formula  symmetry  case  method  remark  result
an N vacancy in a stack of monoclinic ZrO2(010) between TiN(001) electrodes  -  in the electrode's outer plane at interface 1, at a site bonded to 5 Ti, 9.2×10¹³ per cm²  DFT-r2SCAN  one site in one model; not checked against measurements  formation energy at the metal gate Fermi level, chemical potential from N2 molecules 2.91 eV
wurtzite AlN  P63mc  interstitial N, charge -2, spin 1/2, about Cs symmetry  DFT-HSE06  this charge is never the stable one  sum of Al atomic spin populations 0.07 electrons; sum of N atomic spin populations 0.93 electrons